Simulation summary

With PBEsol on rescaled r2SCAN geometries, we obtain for F at a vacancy trap on the Ni sublattice of trinickel aluminide (space group Pm-3m) (F next to 1 Al and 2 Ni, including the vacancy's formation, F taken from HF with release of H2, removed Ni referred to the pure element) (remark: not checked against measurements; run without spin, though r2SCAN would give the crystal moments) a dissolution energy neglecting zero-point vibrations of 3.04 eV and a solution energy with zero-point vibrational energy (ZPVE) evaluated at the r2SCAN level of 2.97 eV. With PBE0-D3(BJ) on r2SCAN+rVV10 geometries, we obtain for one triplet O2 molecule in densified amorphous SiO2 (at one cell's lowest site, centred 2.79 Å from the nearest atom of the undisturbed glass, closest contact O to O 2.75 Å) (remark: not checked against measurements; the glass is a bond-switching model; the search can miss sites where the gas takes an electron or reacts) an incorporation energy relative to the isolated gas species (negative if bound) of -0.10 eV. With DD-PBE0 on r2SCAN geometries, we obtain for an V atom inserted into amorphous SiO<sub>2</sub> (charge 0, mean over cells' lowest sites) (remark: not checked against measurements; a learned potential made the glass) a dissolution energy with respect to a free V atom of -1.55 eV. With optB86b-vdW on r2SCAN geometries, we obtain for Au on W's site in WSi2 (space group I4/mmm) (remark: not checked against measurements; may not be converged with the cell's size) an E<sub>sol</sub>(Au), μ_Au = E<sub>bulk</sub>(Au), μ_W = E<sub>bulk</sub>(W) of 3.66 eV. Calculations on N-site Mn (MnN) in dimolybdenum nitride (space group I4<sub>1</sub>/amd) with optB86b-vdW on r2SCAN geometries (remark: not checked against measurements; the host's order may not be its lowest; the perfect host can distort, which makes this less sure) yield a dissolution energy of Mn with bulk Mn and N<sub>2</sub> as reference states of 4.48 eV. With RPBE on r2SCAN geometries, we obtain for an Ir atom inserted into amorphous W<sub>2</sub>N (relaxed from the largest voids, mean over sites) (remark: not checked against measurements; a learned potential made the glass; the glass settled further at some sites) a solution energy referenced to bulk Ir of 0.32 eV. With DD-PBE0 on r2SCAN geometries, we obtain for a-SiO<sub>2</sub> (1 OH : 6 Si) with a single Zn interstitial (charge 0, mean over cells' lowest sites) (remark: not checked against measurements; the glass is a bond-switching model) a dissolution energy with respect to a free Zn atom of -0.63 eV. Calculations on O trapped at a vacancy of Al in Ni2Al3 (space group P-3m1) (the lowest of the inequivalent Al sites, O next to 3 Al, one Ni atom moved from its own site to a site of Al, including the vacancy's formation, O taken from H2O with release of H2, removed Al referred to the pure element) with RPBE on rescaled r2SCAN geometries (remark: not checked against measurements) yield a dissolution energy neglecting zero-point vibrations of 2.37 eV and a solution energy with zero-point vibrational energy (ZPVE) evaluated at the r2SCAN level of 2.16 eV. With r2SCAN, we obtain for vanadium-site W (W<sub>V</sub>) in divanadium nitride (space group P-31m) (remark: not checked against measurements) an E<sub>sol</sub>(W), μ_W = E<sub>bulk</sub>(W), μ_V = E<sub>bulk</sub>(V) of 1.43 eV. With r2SCAN on r2SCAN+rVV10 geometries, we obtain for one H2O molecule in organosilicate glass (SiCOH) with one methyl group to each Si (modelled as Si22C22O33H66) (at one cell's lowest site, centred 2.51 Å from the nearest atom of the undisturbed glass, closest contact H to O 2.07 Å) (remark: not checked against measurements; the glass is a bond-switching model) an incorporation energy relative to the isolated gas species (negative if bound) of -0.41 eV. Calculations on interstitial N (N<sub>i</sub>) in titanium disilicide (space group Fddd) (most stable site, N next to 2 Si and 1 Ti, N taken from NH3 with release of H2) with PBEsol on rescaled r2SCAN geometries (remark: not checked against measurements) yield a dissolution energy neglecting zero-point vibrations of 1.72 eV and a solution energy with zero-point vibrational energy (ZPVE) evaluated at the r2SCAN level of 1.32 eV. With rev-vdW-DF2 on r2SCAN+rVV10 geometries, we obtain for one CO2 molecule in amorphous Si<sub>28</sub>B<sub>6</sub>P<sub>4</sub>O<sub>75</sub> (BPSG, 3 B : 2 P : 14 Si) (at one cell's lowest site, centred 2.8 Å from the nearest atom of the undisturbed glass, closest contact O to O 2.78 Å) (remark: not checked against measurements; the glass is a bond-switching model) an incorporation energy relative to the isolated gas species (negative if bound) of -0.30 eV.